First-principles data

Within r2SCAN+rVV10, Bi3Te4O10Cl5 (C2/m) is found to have a calculated band gap of 2.87 eV.
Ta2PdS5 (C2/m) was studied in HSE06, where its calculated band gap equals 0.00 eV.
Na2BaV2O7 (R32) was studied in HSE06, where its calculated band gap equals 5.20 eV.
ScTi2Ga2 (P4/mbm) was studied in r2SCAN, where its calculated band gap equals 0.00 eV.